First-principles data

Cr23C6 [Fm-3m, no. 225], C-site N (NC), substituted fraction x = 1/6 by SCAN -> average DOS within approximately ±0.4 eV of the Fermi level 0.795 states/eV per atom
Cu2Ge [P4/nmm] by r2SCAN+SOC -> average volume per atom 13.6 Å³/atom
InGaAlN2P [C2, no. 5] by mBEEF (remark: doubtful: it includes the strain energy of another functional's geometry) -> E_form -0.40 eV/atom
Zr3AlC [Cmcm, no. 63], neutral antisite Al on the Zr sublattice (AlZr) (14-fold site), 30-site supercell, all Δμ = 0 relative to the elemental phases by GGA-PBEsol -> formation energy 1.44 eV
Ta7Cr6, film, in (10-11) orientation,, ~8 Å thick, outermost Cr replaced by W by vdW-DF-cx -> average DOS within approximately ±0.2 eV of the Fermi level 1.139 states/eV per atom
delafossite ScAgO2, (11-20) facet, 4.8 Å thick film by HSE -> average nearest-neighbor distance ⟨d_NN⟩ 2.018 Å, extent of the slab's atomic coordinates along the surface normal 3.123 Å, shortest interatomic distance d_min 1.977 Å
Bi2Sb3GaTe9 [Cm, no. 8] by r2SCAN+D4 -> E_form -0.18 eV/atom
YCo4Sn2Ge4 [I-42m], (001) surface, 8.3 Å film by GGA-PBEsol -> γ_surf 1.43 J m⁻²
CaZnSn [F-43m, no. 216], (110) facet, 9.3 Å thick film by GGA-PBEsol -> γ_surf 0.90 J m⁻²
IrPd3 [I4/mmm, no. 139], neutral antisite Pd on the Ir sublattice (PdIr), Ir-rich case, periodic cell with 32 atoms by r2SCAN+SOC (remark: doubtful: it includes the strain energy of another functional's geometry) -> formation energy -0.80 eV
Zr2MoRh [Fm-3m], neutral Mo-on-Rh antisite, 32-atom cell by LAK (remark: doubtful) -> average DOS within approximately ±0.4 eV of the Fermi level 0.808 states/eV per atom
Zn3Al3AsP2S3 [Cm, no. 8] by GGA-PBEsol -> m_e* 0.19 m_e
ordered Mg0.75Hg0.25Te0.25Se0.75 [R3m, no. 160] by mBEEF -> alloy formation enthalpy from the P-43m parent compounds Mg3HgTe4 and Mg3HgSe4 12.72 meV per atom
ordered InP0.5As0.5 [Pmn2_1, no. 31], (110) facet, 8.2 Å thick film by HISS -> E_vac − E_VBM 5.36 eV
AgSbS2 [Pnma, no. 62], (100) facet, 12.3 Å thick film by HSEsol+SOC -> E_vac − E_VBM 6.12 eV
Hf6Sb2As [P-62m, no. 189] by v2-sregTM -> average DOS within approximately ±0.2 eV of the Fermi level 0.798 states/eV per atom
NbIr [P4/mmm] by r2SCAN+rVV10 -> average DOS within approximately ±0.4 eV of the Fermi level 0.773 states/eV per atom
MgCrP2O7 [C2, no. 5], neutral missing O atom (VO) (site 4 of 4), 33-atom simulation cell by GGA-PBEsol -> net spin magnetization integrated over the cell 12 Bohr magnetons, maximum local spin moment 3.271 Bohr magnetons
Mg3MnN3 [P-3], neutral N vacancy, 42-atom cell by GGA-PBEsol -> average displacement of first-nearest-neighbor atoms away from the defect site 0.034 Å, largest displacement magnitude among host-lattice atoms 0.104 Å
UNI, 2D sheet by N12 -> maximum local spin moment 1.992 Bohr magnetons
ordered Mn3Al9.5Ga0.5 [Cm, no. 8] by HSE -> average DOS within approximately ±0.4 eV of the Fermi level 0.318 states/eV per atom, spin polarization near the Fermi level -14.22 %, maximum local spin moment 3.159 Bohr magnetons
LaZrPd6 [P4/mmm, no. 123], neutral missing Pd atom (VPd) (next to 8 Pd and 4 Zr), 32-atom simulation cell by r²SCAN -> average DOS within approximately ±0.4 eV of the Fermi level 0.185 states/eV per atom
Ni5Pd3B4 [Cm, no. 8] by r²SCAN -> E_form -0.17 eV/atom
Pd3Al [P4/mbm, no. 127], neutral missing Al atom (VAl), Pd-rich case, periodic cell with 32 atoms by r2SCAN+SOC (remark: doubtful: it includes the strain energy of another functional's geometry) -> formation energy 1.14 eV